First-principles data

When ScHfN2 (P4/nmm) (spin-orbit: if heavy) is calculated with the Boltzmann equation for a metal (on r2SCAN's electron-phonon coupling, with PBEsol's spin-orbit correction), the r2SCAN electron-phonon resistivity at 300 K, SOC-corrected where applicable is 13.39 μΩ·cm, the phonon-limited electrical resistivity at 300 K in the lowest-resistivity direction is 12.83 μΩ·cm, the ratio of the resistivity along the least conductive direction to that along the most conductive is 1.14, the conduction-electron mean free path at 300 K calculated with r2SCAN plus any correction for spin-orbit interaction is 8.9 nm, the electron Drude lifetime τD at T = 300 K from r2SCAN, with spin–orbit correction if any is 8.7 fs and the r2SCAN square-wire resistivity ρ (w = 8 nm, T = 300 K, any SOC correction included) is 24.5 μΩ·cm.

We ran DD-RSH-CAM with spin-orbit coupling on Li2ZnAl2(CN2)5 (C222) and found that its computed DD-RSH-CAM Eg(min. direct) − Eg(fundamental) is 0.00 eV.

When SrPb(BO3)2 (R-3) is calculated with HSE, the computed energy gap is 3.63 eV.

When CaYbBe4As4 (P-3m1) (temperature: 300, grain: 50) is calculated with Boltzmann equation in PET-OMat, on a structure that the potential relaxed and DFT didn't, the mean LTC at 300 K (phonon Boltzmann equation, machine-learned force field) is 9.07 W/mK, the highest principal lattice thermal conductivity at 300 K from the Peierls–Boltzmann equation with a machine-learned force field is 12.12 W/mK, the lattice contribution to the thermal conductivity at 300 K, minimized over direction (Boltzmann equation, ML interatomic potential) is 2.96 W/mK, the anisotropy factor κ_lat(max)/κ_lat(min) at T = 300 K from the BTE with MLIP force constants is 4.10, the κL,avg (300 K, isotopically pure, BTE, MLIP) is 9.13 W/mK and the average fractional linewidth Γ/ω at T = 300 K from the phonon BTE with an ML potential is 0.79 %.

When a (111)-oriented Nb6AlSb surface (Pm-3) is calculated with GGA-PBEsol, the E_surf is 2.14 J m-2.

We ran r²SCAN on Fe2MnSi (Fm-3m) and found that its formation enthalpy is -0.18 eV atom⁻¹.

We ran HSE on CaTa3ON5 (P31) and found that its computed direct band gap is 3.19 eV and its volumetric mass density is 9.19 g/cm³.

We ran r2SCAN+rVV10 on Ta2Nb4GaAl3 (Amm2) and found that its volume is 16.8 Å3/atom.

When NiAs-type scandium monotelluride is calculated with r2SCAN+rVV10, the width of the photon-energy interval showing hyperbolic behaviour is 0.00 eV, the C* (CIE L*C*h) is 7, the L* value is 55, the a* is 7, the CIE b* is -3 and the smallest principal plasma frequency ħω_p is 2.76 eV.

We ran r2SCAN+rVV10 on Rb2Pd3PtSe6 (P-3m1) and found that its formation enthalpy is -0.71 eV atom⁻¹.

We ran r2SCANh, of the electrons alone, at long wavelengths on Ga4GeTe4 (I-4) and found that its Δn is 0.020 and its index of refraction is 3.138.

We ran r²SCAN on rock-salt HfN (Fm-3m) and found that its volumetric mass density is 13.80 g/cm³, its formation energy with respect to competing phases is 39 meV per atom, its cohesive energy of the solid is 7.45 eV atom⁻¹ and its density of states at the Fermi level is 0.30 per eV per atom. As measured, it has a density of 13840 kg/m³ and a cohesive energy of 371 kcal/mol.